DFT results

Within PET-MAD-S 1.6 (machine-learned potential), S(N) (site 3 of 6) in trigonal Zr₂TiNb₃N₆ [P3m1] (1 in every 24 substituted) is found to have a substitution energy E_sub of 2.90 eV.
Within DFT-PBEsol, B(C) (site 2 of 5) in monoclinic ordered Sn₀.₂Si₀.₈C [Cm] (1 in every 15 substituted) is found to have a substitution energy E_sub of 1.47 eV.
Al substituting for Zn (5-fold site) in Sr2PtZn3Ga4 [C222] (1 in 9) was studied in DFT-PBEsol, where its substitution energy E_sub equals 0.06 eV.
Cu(Ni) in hexagonal CaNi₂Zn₃ [P6/mmm] (1 in every 12 substituted) was studied in DFT-PBEsol, where its substitution energy E_sub equals 0.36 eV.
Ta(Hf) in tetragonal HfIrAl₅ [P4/mmm] (1 in every 4 substituted) was studied in DFT (LDA) (remark: doubtful: it includes the strain energy of another functional's geometry), where its substitution energy E_sub equals 1.21 eV.
Within hybrid DFT (HSE06), Cl(Se) (5-fold site) in triclinic RbSnSe₂S [P1̄] (1 in every 12 substituted) (remark: doubtful: it includes the strain energy of another functional's geometry) is found to have a substitution energy E_sub of 0.32 eV.
P(Se) (next to 4 Hg) in tetragonal ordered Mg₀.₆Hg₀.₄Se [I4̄m2] (1 in every 25 substituted) was studied in DFT (LDA) (remark: doubtful), where its substitution energy E_sub equals 1.27 eV.
Within hybrid DFT (HSE06), Ca substituting for Hf (4-fold site) in Hf3Ge2 [P4/mbm] (1 in 18) is found to have a substitution energy E_sub of 1.77 eV.
I substituting for Te in CoTeBr [Cm] (1 in 12) was studied in r2SCAN+rVV10, where its substitution energy E_sub equals 0.09 eV.
Within DFT-PBEsol, Pd(Mg) in geikielite (MgTiO₃) [R3̄] (1 in every 8 substituted) is found to have a substitution energy E_sub of 6.18 eV.
W(Sn) in hexagonal Ti₂Sn [P6₃/mmc] (1 in every 12 substituted) was studied in hybrid DFT (HSE06) (remark: doubtful: it includes the strain energy of another functional's geometry), where its substitution energy E_sub equals 1.83 eV.
Ta substituting for Zn in ZnTe [P6422] (1 in 12) was studied in hybrid DFT (HSE06), where its substitution energy E_sub equals 2.31 eV.